Simulation summary

formula & case & method & remark & log10 of the upper limit to the high-pressure-limit rate constant (s⁻¹) at 200 °C & log10 of the upper limit to the high-pressure-limit rate constant (s⁻¹) at 300 °C & log10 of the upper limit to the high-pressure-limit rate constant (s⁻¹) at 400 °C \\
\hline
gas-phase reaction InH2(tBu) → InH2 + tBu & - & a collision-limit estimate on r2SCAN-D4//PBE0-D3(BJ) & not checked against measurements & -2.0 & 1.5 & 3.9 \\
gas-phase reaction Mo(CO)5(N2) → Mo(CO)5 + N2 & - & a collision-limit estimate on ωB97M(2)//PBE0-D3(BJ) & not checked against measurements & 8.0 & 9.6 & 10.8 \\
gas-phase reaction ReCp(CO)2(py) → ReCp(CO)(py) + CO & py: pyridine & a collision-limit estimate on PBE0-D3(BJ) & not checked against measurements; a ground state's spin is unsure & -14.1 & -8.5 & -4.5 \\
the gas-phase reaction Co(iPrCp)2 → Co(iPrCp) + iPrCp & - & a collision-limit estimate on r2SCAN-D4//PBE0-D3(BJ) & not checked against measurements; a ground state's spin is unsure & -21.4 & -13.9 & -8.6 \\
the gas-phase reaction InMe2(OSiH3) → InMe2 + OSiH3 & - & a collision-limit estimate on r2SCAN-D4//PBE0-D3(BJ) & not checked against measurements & -25.7 & -18.0 & -12.5 \\
gas-phase reaction Si(allyl)H3 → SiH3 + allyl & - & a collision-limit estimate on r2SCAN-D4//PBE0-D3(BJ) & not checked against measurements & -11.1 & -6.1 & -2.5 \\
gas-phase reaction SiH3(iPr-amd) → SiH3 + iPr-amd & iPr-amd: N,N'-diisopropylacetamidinato & a collision-limit estimate on ωB97M-V//PBE0-D3(BJ) & not checked against measurements & -23.0 & -15.6 & -10.4 \\
gas-phase reaction [AlH2(NMe2)]2 → 2 AlH2(NMe2) & - & a collision-limit estimate on r2SCAN-D4//PBE0-D3(BJ) & not checked against measurements & -5.6 & -1.2 & 1.8 \\
gas-phase reaction Bi(SiMe3)Cl2 → BiCl2 + SiMe3 & - & a collision-limit estimate on PBE0-D3(BJ) & not checked against measurements & -5.6 & -1.3 & 1.7 \\
gas-phase reaction MoF5(NH2) → MoF5 + NH2 & - & a collision-limit estimate on ωB97M-V//PBE0-D3(BJ) & not checked against measurements & -3.0 & 0.8 & 3.5 \\
gas-phase reaction B(allyl)Me2 → BMe2 + allyl & - & a collision-limit estimate on ωB97M(2)//PBE0-D3(BJ) & not checked against measurements & -22.0 & -14.8 & -9.8 \\
gas-phase reaction SbH2(SMe) → SbH2 + SMe & - & a collision-limit estimate on ωB97M(2)//PBE0-D3(BJ) & not checked against measurements & -8.0 & -3.6 & -0.4 \\